Simulation summary

Task: estimate the r²SCAN result for Sr2CuZn3Ge4 in P-4m2, No. 115.
Answer: CIE 1976 lightness 72, color coordinate a* 4, CIELAB b* -6 and CIE 1976 a,b chroma 7

Task: estimate the r²SCAN result for Zr5Co4Ru in P4/mmm, No. 123.
Answer: CIE 1976 lightness 74, color coordinate a* 0.00, CIELAB b* -3 and CIE 1976 a,b chroma 3

Q: What does r²SCAN give for Ag2AsS2 in C2/m, No. 12?
A: The CIE 1976 lightness is 54, the color coordinate a* is 4, the CIELAB b* is -5 and the CIE 1976 a,b chroma is 6.

Task: estimate the r²SCAN result for Sc3CSe2 in C2/m, No. 12.
Answer: CIE 1976 lightness 64, color coordinate a* -7, CIELAB b* -1 and CIE 1976 a,b chroma 7

Q: What does r²SCAN give for Cu2S in Imm2, No. 44?
A: The CIE 1976 lightness is 65, the color coordinate a* is -2, the CIELAB b* is -6 and the CIE 1976 a,b chroma is 6.

Q: What does r²SCAN give for Mg5Au6Ge in Cmmm, No. 65?
A: The CIE 1976 lightness is 91, the color coordinate a* is 1, the CIELAB b* is 0.00 and the CIE 1976 a,b chroma is 1.

Q: What does r²SCAN give for HfCu5Zn7 in Imm2, No. 44?
A: The CIE 1976 lightness is 84, the color coordinate a* is 2, the CIELAB b* is 14 and the CIE 1976 a,b chroma is 14.

Task: estimate the r²SCAN result for TmPdAl in Pnma, No. 62.
Answer: CIE 1976 lightness 81, color coordinate a* -1, CIELAB b* 2 and CIE 1976 a,b chroma 3

Task: estimate the r²SCAN result for Ba3Ag4Sn2 in C2/m, No. 12.
Answer: CIE 1976 lightness 79, color coordinate a* -1, CIELAB b* 25 and CIE 1976 a,b chroma 25

Q: What does r²SCAN give for ordered CaPd2As1.5P0.5 in P-4m2, No. 115?
A: The CIE 1976 lightness is 79, the color coordinate a* is -1, the CIELAB b* is 29 and the CIE 1976 a,b chroma is 29.

Q: What does r²SCAN give for LaMg8Ir4 in I4/mmm, No. 139?
A: The CIE 1976 lightness is 75, the color coordinate a* is -2, the CIELAB b* is 1 and the CIE 1976 a,b chroma is 2.

Q: What does r²SCAN give for NaAmS2 in R-3m, No. 166?
A: The CIE 1976 lightness is 56, the color coordinate a* is -5, the CIELAB b* is 4 and the CIE 1976 a,b chroma is 7.

Task: estimate the r²SCAN result for ZrRh6Ga5 in Cmmm.
Answer: CIE 1976 lightness 74, color coordinate a* 0.00, CIELAB b* -1 and CIE 1976 a,b chroma 1

Task: estimate the r²SCAN result for Y3PtIn3Si2 in P-62m.
Answer: CIE 1976 lightness 77, color coordinate a* 0.00, CIELAB b* -3 and CIE 1976 a,b chroma 3

Task: estimate the r²SCAN result for Pd8GeBi2 in C2/m.
Answer: CIE 1976 lightness 80, color coordinate a* 1, CIELAB b* 6 and CIE 1976 a,b chroma 6

Q: What does r²SCAN give for MgZr5N6 in C2/m, No. 12?
A: The CIE 1976 lightness is 88, the color coordinate a* is -9, the CIELAB b* is 52 and the CIE 1976 a,b chroma is 53.